Computed values

Crystal	Space group	Case	Functional	Remark	Formation energy [eV]
La6RhZn2	P-62m	neutral Zn interstitial, 27-atom cell, from the pure elements	PBEsol	-	-0.40
HfPt4Se10	P-3m1	neutral selenium vacancy (site 3 of 5), 45-atom cell, μ_i = μ_i(pure element)	rVV10	-	1.66
BaLaNO	Pmc21	neutral nitrogen vacancy, 32-atom cell, μ_i = μ_i(pure element)	PBEsol	-	2.56
TaNbMo2	Pmmm	neutral Ta-on-Mo antisite (next to 4 Mo and 4 Ta), 32-atom cell, from the pure elements	r²SCAN	-	0.09
Ag5F3Br2	C2/m	neutral silver vacancy (10-fold site), 30-atom cell, μ_i = μ_i(pure element)	r²SCAN	-	0.67
CsGeBrI2	P1	neutral germanium vacancy, 30-atom cell, μ_i = μ_i(pure element)	r²SCAN	doubtful: it includes the strain energy of another functional's geometry	0.68
Ni6InSb	P-6m2	neutral nickel vacancy (site 1 of 2), 24-atom cell, μ_i = μ_i(pure element)	MACE-MPA-0 (machine-learned potential)	-	0.62
YMn2Al5	I4/mmm	neutral aluminum vacancy (13-fold site), 32-atom cell, μ_i = μ_i(pure element)	r²SCAN	-	2.32
Zr8Ga4CN3	P-3m1	neutral zirconium vacancy (site 1 of 4), 48-atom cell, μ_i = μ_i(pure element)	r²SCAN+D3(BJ)	-	5.49
Ti2SbTe2	R-3m	neutral antimony self-interstitial, 35-atom cell, μ_i = μ_i(pure element)	r²SCAN+D3(BJ)	-	2.22
Zr3Co2PdAl3	P31m	neutral aluminum-on-cobalt antisite, 27-atom cell, μ_i = μ_i(pure element)	LDA	doubtful: it includes the strain energy of another functional's geometry	0.11
RbCrSe2	R3m	neutral Cu interstitial, 28-atom cell, from the pure elements	HSE06	doubtful: it includes the strain energy of another functional's geometry	1.50
CrPd14Te	P4/mmm	neutral Pd vacancy (site 5 of 5), 32-atom cell, from the pure elements	PET-OMat-S (machine-learned potential)	-	1.00
TiNb2Ru4Al	R-3m	neutral Ti vacancy, 32-atom cell, from the pure elements	r²SCAN	-	2.48
MgTi2Pt2CuZn2	P-4m2	neutral Pt vacancy (8-fold site), 32-atom cell, from the pure elements	BEEF-vdW	doubtful: it includes the strain energy of another functional's geometry	2.95
YAgS2	P3m1	neutral yttrium-on-silver antisite, 36-atom cell, μ_i = μ_i(pure element)	SevenNet-0 (machine-learned potential)	-	-3.12
Ag2CuAl2	R-3m	neutral aluminum vacancy, 35-atom cell, μ_i = μ_i(pure element)	r²SCAN	-	1.01
Cd4Sn5GeO16	P-1	neutral oxygen vacancy (site 8 of 8), 26-atom cell, μ_i = μ_i(pure element)	r²SCAN+rVV10	doubtful: it includes the strain energy of another functional's geometry	3.22
Pb2AsI	R3m	neutral iodine vacancy, 28-atom cell, μ_i = μ_i(pure element)	HSE06	doubtful: it includes the strain energy of another functional's geometry	2.09
Ti3Ta2NbRu6	P4mm	neutral niobium-on-titanium antisite (site 1 of 3), 24-atom cell, μ_i = μ_i(pure element)	PBEsol	-	1.34
Ca2LuSbO6	R-3	neutral oxygen vacancy, 40-atom cell, μ_i = μ_i(pure element)	r²SCAN	-	4.43
ScAuO3	Cmmm	neutral scandium-on-gold antisite (site 1 of 2), 30-atom cell, μ_i = μ_i(pure element)	MACE-MPA-0 (machine-learned potential)	-	-8.78
Hg4SiSe6	Cc	neutral silicon vacancy, 44-atom cell, μ_i = μ_i(pure element)	r²SCAN	-	2.95
Hf4SiN2	Cmcm	neutral silicon vacancy, 42-atom cell, μ_i = μ_i(pure element)	PET-MAD-S 1.6 (machine-learned potential)	-	2.25